Computed values

We ran r²SCAN + harmonic transition-state theory on O migration by the interstitial mechanism in Ni3Al (Pm-3m) (under 1 bar of O2, as if the solution stayed dilute and no compound formed) (remark: not checked against measurements; run without spin, though r2SCAN would give the crystal moments; beyond the dilute limit, so only a formal value) and found that its log10 of the permeability in atoms/(m s) (100 °C) is 11.3 and its log10 of the permeability in atoms/(m s) (400 °C) is 14.2.

We ran rev-vdW-DF2 on solid Cr(hfac)3 (molecular crystal, space group P21/c, 4 formula units per primitive cell) (remark: this method missed its lab check on differences between like compounds; this functional's sublimation energies depend on the pseudopotentials) and found that its static sublimation energy (no vibrations) is 121.6 kJ/mol, its sublimation enthalpy at 298 K (estimated as the static energy minus 2RT) is 116.6 kJ/mol, its energy to separate the crystal into unrelaxed molecules is 128.1 kJ/mol and its energy change of a free molecule on relaxing from its shape in the crystal is -6.5 kJ/mol.

We ran r²SCAN+rVV10 on a free-standing (-111) film of 2 cation layers cut from monoclinic (P21/c) HfO2 (with 4 H2O taken up on each face per 44 Å² cell) (remark: not checked against measurements) and found that its energy relative to the bulk monoclinic (P21/c) phase and free H2O at 0 K is -272.1 meV per cation.

We ran LAK on r²SCAN geometries on an In atom (bonded to 6 O at 2.07 to 2.39 Å) in low-density a-InGaZnO<sub>4</sub> model with ρ = 5.24 g·cm⁻³ (defect-free, quenched sample 6) (remark: such values missed their lab check, which had only other elements; a learned potential made the glass) and found that its quadrupole coupling C_Q of ¹¹⁵In is 218 MHz.

We ran HSE06 on an O vacancy near the interface of Si4O5N2 on Si(001) (1.3 Å into the amorphous Si4O5N2 from interface 2, at a site bonded to 2 Si) (remark: one site in one model) and found that its net spin moment (charge state +2) is 0.00 μB and its shortest distance across the vacancy, Si-Si (charge state +2) is 4.11 Å.

When the gas-phase dissociative electron attachment e⁻ + ZnF(NH2) → ZnF⁻ + NH2 is calculated with B2GP-PLYP-D3(BJ)//ωB97X-D3(BJ) (remark: not checked against measurements), the thermochemical threshold energy at 0 K is 1.57 eV.

When the N interstitial in α-quartz silica (charge -1) is calculated with r²SCAN, the Bader charge of O (mean over 3 atoms 2.8 Å from the defect's centre) is -1.62 e, the Bader charge of O (one atom 3.0 Å from the defect's centre) is -1.60 e, the Bader charge of O (mean over 2 atoms 3.2 Å from the defect's centre) is -1.62 e, the Bader charge of O (mean over 2 atoms 3.3 Å from the defect's centre) is -1.62 e, the Bader charge of Si (one atom 3.5 Å from the defect's centre) is 3.22 e and the Bader charge of O (one atom 4.1 Å from the defect's centre) is -1.60 e.

We ran HSE06 (partly with r²SCAN force constants) + T-matrix and Boltzmann transport on the Cu interstitial in monoclinic gallium oxide (charge +1, no free-carrier scattering, 1e20 defects/cm³) (remark: the same calculation in r2SCAN missed its lab check on dopants that give free carriers; the defect's scattering is probably a little low; the longest shear waves are probably too slow) and found that its mean phonon-defect scattering rate from the force-constant change alone (1 THz) is 0.32 ns⁻¹.